[HSE06] CoPtNi2Si5 in P3m1, (11-20) surface, 5.6 Å film: calculated Eg = 0.0 eV
[LDA] orthorhombic SnGe2 in Cmcm: calculated Eg = 0.0 eV
[rev-vdW-DF2] Ta2Mo3S10 in Cm, sheet, 1 layer: calculated Eg = 0.0 eV
[HSE06] cubic Mg6Bi2N in Fm-3m, (1 1 1)-oriented surface, slab thickness = 15.6 Å: calculated Eg = 0.0 eV
[r²SCAN] orthorhombic Sr3MgIn in Cmcm: calculated Eg = 0.0 eV
[HSE06] rhombohedral Ca4RhAu3 in R-3m, (10-10)-oriented surface, slab thickness = 7.2 Å: calculated Eg = 0.0 eV
[GGA-PBEsol] orthorhombic BaRu2O6 in Pbam, (1 0 0)-oriented surface, slab thickness = 6.0 Å: calculated Eg = 0.0 eV
[PBEsol+DMFT] tetragonal MnCu3In4 in I4/mmm: calculated Eg = 0.0 eV